First-principles data

With r2SCAN, we obtain for a Zn atom (bonded to 4 O; 3.73 Å from the defect) at an O vacancy holding one H (charge -1; as H on metal; the missing O was bonded to 1 Ga and 2 Zn; nearest metals Ga at 1.8 Å, Zn at 1.9 Å, Zn at 2.5 Å, Ga at 2.9 Å and Zn at 3.4 Å) in amorphous In-Ga-Zn oxide (In:Ga:Zn = 1:3:6) (remark: not checked against measurements; a learned potential made the glass; it may ionize in a larger cell; metals trap two of the electrons, and in HSE06 such forms are almost never as stable as charge +1; without the cell's charged background, about 0.2 eV higher per unit of positive charge; with the core hole its sign may differ) an initial-state contribution to the Zn 1s binding energy shift from the average over Zn atoms in the defect-free film of 0.09 eV and a Zn 1s binding energy shift in the initial-state approximation, relative to the same atom without the defect of 0.13 eV. Calculations on one CO2 molecule in glassy TiSi₂O₆ (lowest-energy solute site in one amorphous cell, centred 2.98 Å from the nearest atom of the solute-free host, minimum solute–host separation r(O–Ti) = 2.88 Å) with r²SCAN+rVV10 (remark: not checked against measurements; a learned potential made the glass; for the intact gas, which may also react with the glass) yield a gas insertion energy E_ins (w.r.t. the free gas, negative for binding) of -0.55 eV and a vibrational zero-point contribution to the solution energy E_sol of 0.02 eV. Calculations on the reaction Si-H + HBr → Si-Br + H2 of one molecule with one Si-H bond in hydrogenated amorphous silicon carbide (a-SiC:H, 42 at.% H, Si₄₀C₄₄H₆₀ cell) (one site selected for low TS energy, d(Si–H) = 1.49 Å, attacked Si with 1 H and 3 C neighbors, leaving H with 1 Si) with transition-state theory on r²SCAN+rVV10 (remark: not checked against measurements; the glass is a bond-switching model; no tunnelling or back reaction) yield a log10 of the pre-exponential factor in s⁻¹ at 900 °C, including the zero-point contribution of 13.1. Calculations on the band of the symmetric Ru-O stretch of O bonded to C and two Ru (mixed with the skeletal bend at Ru bonded to O and 9 Ru; one mode per cell) at the reacting site after the step OMe* → H2C=O* + H* (earlier: OMe is adsorbed alone) on clean Ru(0001) (cell area 1.0 nm²) with rev-vdW-DF2 (remark: such values missed their lab check in r2SCAN+rVV10; the product may have lower forms) yield an ω_harm of 416 1/cm. With PBEsol on HSE06 geometries, we obtain for substitutional titanium on the hafnium site adjacent to substitutional aluminum on the zirconium site in hafnium zirconium oxide (HfZrO₄) (#7) (polar orthorhombic phase, Hf and Zr in alternate (001) planes, charge -2, spin 1/2, about C1 symmetry, nucleus: Ti with 6 O at 2.02 to 2.20 Å, part of the defect and with the most spin) (remark: not checked against measurements) a quadrupole coupling constant eQV_zz/h for titanium-47 of 41.2 MHz. With HSE06 ΔSCF on r²SCAN+rVV10 geometries, we obtain for a C atom (in C4H13N2Zr; bonded to 3 H and N; C-N 1.44 Å) of the adsorbed product of the step O-Zr(NMe2)3* → O-ZrH(NMe2)2* + MeN=CH2 (earlier: Zr(NMe2)4 binds at O-H and loses NMe2 as HNMe2) on α-cristobalite SiO2(101) with 4.9 single silanols per nm² (coverage 0.61 per nm²) (remark: not checked against measurements; the product may have lower forms) a C 1s BE shift relative to the average over 8 C atoms with 3 H and one N neighbor in free Zr(NMe2)4 molecules of 0.54 eV. With r²SCAN+rVV10, we obtain for a parallel bilayer of Bi2Te3 with its upper layer shifted 5/12 of the cell's long diagonal from AbCaB BcAbC stacking (sites lettered from the bottom, anions in capitals, AbCaB CaBcA is at 1/3) (remark: not checked against measurements) an energy relative to AbCaB CaBcA stacking of 22.17 meV per unit cell and an interlayer distance between facing atomic planes of 3.140 Å. With harmonic transition-state theory on rev-vdW-DF2, we obtain for the reaction AlH3(N(CH3)3)* → AlH2(N(CH3)3)* + H* on Al-terminated Al3Ta(110) precovered with 7.2 Cl per nm² (1.4 nm² cell) (remark: this method missed its lab check on clean surfaces' barriers; the layer has a lower arrangement that the search missed; the surface itself rearranges; may include a further rebuilding of the surface; may be too fast, as any rise to the separated fragments isn't counted) a log10 of the reactive sticking coefficient at 300 °C, neglecting site blocking by the layer of 0.0. Calculations on an interstitial hydrogen atom adjacent to substitutional indium on the hafnium site in baddeleyite-type HfO₂ (charge +1, spin 1/2, about C1 symmetry, nucleus: In with 6 O at 2.07 to 2.33 Å, part of the defect, 2.51 Å from the atom with the most spin) with r²SCAN on HSE06 geometries yield a quadrupolar coupling constant CQ of ¹¹⁵In of 136 MHz and a Voronoi spin population of the atom of 0.001 electrons. Calculations on interstitial H at the Zn core of the 30° Shockley partial in ZnTe (F-43m) (Burgers vector 1/6⟨112⟩, line along ⟨110⟩, glide plane (111), core structure: glide set, unreconstructed, one defect per 17.3 Å of line) with r2SCAN (remark: this method missed its lab check in Si; includes the potential of a charged line, which depends on the cell) yield a segregation energy to the dislocation with EF at VBM + 0.44 eV, sign chosen so that positive means attraction of 1.22 eV and a segregation energy to the dislocation with EF at VBM + 1.04 eV, sign chosen so that positive means attraction of 1.99 eV. Calculations on the carbon self-interstitial adjacent to substitutional vanadium on the silicon site in 4H-SiC (#186) (4H polytype, charge 0, spin 1/2, on the quasi-cubic site of Si, about Cs symmetry, nucleus: C with 1 C at 1.34 Å, 1 Si at 1.75 Å and 1 V at 1.87 Å, part of the defect, 1.87 Å from the atom with the most spin) with r²SCAN on HSE06 geometries yield a Voronoi spin population of the atom of 0.181 electrons. Calculations on an O atom (bonded to 2 Ga and 1 Zn; 3.80 Å from the defect) at an O vacancy with two H 3.4 and 5.8 Å away (charge +2; as one H on metal and a hydroxyl; the missing O was bonded to 2 Ga and 1 Zn; the metals nearest to the vacant site are Ga at 1.7 Å, Ga at 2.0 Å, Zn at 2.2 Å, Ga at 3.3 Å and Zn at 3.4 Å) in amorphous Ga-Zn oxide (Ga:Zn = 2:1) with LAK on r²SCAN geometries (remark: such values missed their lab check; a learned potential made the glass; includes a lasting rearrangement of the glass) yield a ¹⁷O QCC (C_Q) of 5.33 MHz. With r²SCAN ΔSCF on r²SCAN+rVV10 geometries, we obtain for a B atom (bonded to 3 F, and to N of the surface) of intact adsorbed BF3 on (2×1)-reconstructed Si(100) surface with one Si–NH₂ and one Si–H per dimer, all Si–NH₂ on the same side of the row (at a coverage of 0.85/nm²) (remark: its lab check passed, but had no case like this) a BE(B 1s) relative to E_vac of the surface prior to adsorption (single-line experimental calibration) of 198.10 eV. With r²SCAN+rVV10, we obtain for a surface Cu atom (bonded to 9 Cu, and to Ti of the adsorbate; level with the adsorbate-free surface's top heavy atom) beside intact adsorbed Ti(OMe)4 on clean Cu(111) (at a coverage of 1.14/nm²) a minimum bond distance r_min(Cu–Cu) of 2.48 Å, a maximum Cu–Cu bond length of 2.55 Å and a r(Cu_surf–Ti_ads) of 3.17 Å. Calculations on the transition state of the gas-phase protolysis Rh(hfac)(CO)2 + HCl → RhCl(CO)2 + Hhfac (singlet path; Hhfac: hexafluoroacetylacetone (enol), hfac: hexafluoroacetylacetonate) with ωB97X-D3(BJ) yield a forming H–O bond length of 1.71 Å and a Mayer bond index for the forming H-O bond of 0.07. With G0W0@ωB97X-D3(BJ)//ωB97X-D3(BJ), we obtain for gaseous SCl2 (name: sulfur dichloride) (remark: not checked against measurements) a BE of occupied level 7 (levels counted from the highest, degeneracies grouped) of 21.5 eV, a BE of occupied level 8 (levels counted from the highest, degeneracies grouped) of 26.2 eV and a BE of occupied level 9 (levels counted from the highest, degeneracies grouped) of 28.0 eV. With PBEsol on rescaled r²SCAN geometries, we obtain for the bound Br–vacancy pair, with the vacancy on the Ni site, in cubic nickel silicide (Ni₃Si) (#221) (11 Ni and 1 Si around Br, one Si hop giving V_Si + Si_Ni, vacancy E_f included, Br uptake from HBr with H₂ evolution, removed Ni relative to its elemental phase) (remark: not checked against measurements) a dissolution energy neglecting zero-point vibrations of 4.93 eV and a heat of solution with the ZPE correction calculated in r2SCAN of 4.92 eV. Calculations on an unsupported (1̄11) nanosheet comprising 6 cationic layers of m-HfO₂ (P21/c) (2 substitutional Sc (Hf site, second cation layer) and 1 V_O per 44 Å² supercell, clean slab) with r²SCAN+rVV10 (remark: not checked against measurements; includes a move of the O vacancy to the surface) yield an average change in bond vectors upon doping, cation layer 1 counted from the surface near the dopants of 0.82 Å, an average change in bond vectors upon doping, cation layer 2 counted from the surface near the dopants of 0.34 Å, an average change in bond vectors upon doping, cation layer 3 counted from the surface near the dopants of 0.15 Å, an average change in bond vectors upon doping, cation layer 4 counted from the surface near the dopants of 0.08 Å, an average change in bond vectors upon doping, cation layer 5 counted from the surface near the dopants of 0.04 Å and an average change in bond vectors upon doping, cation layer 6 counted from the surface near the dopants of 0.03 Å. Calculations on a surface Al atom (bonded to F and 3 N; 1.7 Å below the adsorbate-free surface's top heavy atom) beside intact adsorbed EtSH on AlN(0001) with 3/4 ML of F (1 ML = one per top-layer Al atom) (at a coverage of 1.00/nm²) with HSE06 ΔSCF on r²SCAN+rVV10 geometries (remark: its lab check passed, but had no case like this; the slab has an unscreened polarization field; the slab's own field lowers the top's lines by roughly 0.55 eV against the substrate's; its calibration, in a metal, may not carry over; a bond of the surface opens) yield a BE(Al 2p3/2) relative to E_vac of the surface prior to adsorption (single-line experimental calibration) of 79.65 eV. With rev-vdW-DF2, we obtain for the band of the bend of OH bonded to three La (the 2nd highest in wavenumber of 3 such; one mode per cell) at the reacting site before the step O-HfCl3* + H2O → O-HfCl2(OH)* + HCl (earlier: HfCl4 binds at O-H and loses Cl as HCl) on hydroxylated h-La₂O₃(0001) slab carrying 10.0 OH groups per nm² (cell area 1.2 nm²) (remark: such values missed their lab check in r2SCAN+rVV10; one of several forms of this termination; less sure, as it couples to atoms that were held) an ω_harm of 624 1/cm. Calculations on the reaction O-SnCl3* + H2O → O-SnCl2(OH)* + HCl (co-reactant's ligand exchange; following O-H* + SnCl4 → O-SnCl3* + HCl; the grafted Sn is bonded to one O and one OH of the surface) on hexagonal wurtzite ZnO(0001) surface hydroxylated with 5.6 bridge-bonded OH per nm² (1.08 nm² surface cell) with HSE06-D3(BJ)//r²SCAN+rVV10 (remark: not checked against measurements; the polar slab has an unscreened field) yield a ΔE_ads before reaction (negative if bound) of -1.41 eV, a reaction energy with both reactants and products at infinite separation of 0.68 eV, an energy change from the separated reactants to the separated products, at the energetically preferred site found of 0.22 eV, an energy change from separated reactants to products still adsorbed on the surface of 0.16 eV and an E_des of the gaseous product of 0.52 eV. Calculations on an O atom (bonded to 3 Ga; 2.89 Å from the defect) at interstitial H (charge +1; as a hydroxyl; nearest metals Ga at 2.3 Å, Ga at 2.5 Å, Ga at 2.6 Å, In at 2.8 Å and In at 2.9 Å) in amorphous indium gallium oxide with an atomic In:Ga ratio of 1:2 with r2SCAN (remark: not checked against measurements; a learned potential made the glass; without the cell's charged background, about 0.2 eV higher per unit of positive charge; with the core hole its sign may differ) yield an initial-state contribution to the O 1s binding energy shift from the average over O atoms in the defect-free film of 0.20 eV and an O 1s binding energy shift in the initial-state approximation, relative to the same atom without the defect of 0.16 eV. With optB88-vdW//rev-vdW-DF2, we obtain for Ir(acac)3* ⟶ Ir(CH₃C(O)CC(CH₃)O)(acac)2* + H* over Ir(211) at a precoverage of 5.5 CO nm⁻² (1.82 nm² cell, acac: acetylacetonate) (remark: the same calculation in rev-vdW-DF2 missed its lab check on clean surfaces' barriers; any barrier to entering the layer is left out) an ETS relative to the gas-phase reactant of -1.75 eV. Calculations on the band of the O-H stretch of OH bonded to Hf and two Zr (one mode per cell) at the reacting site before the step O-H* + O-HfCl3* → (O)2HfCl2* + HCl (earlier: HfCl4 binds at O-H and loses Cl as HCl) on hydroxylated monoclinic ZrO2(-111), with 4.5 bridging OH per nm² (1.3 nm² cell) with PBEsol (remark: not checked against measurements; rough, from few k-points) yield an infrared intensity per cell, sum of the two in-plane polarizations of 4.0 km/mol.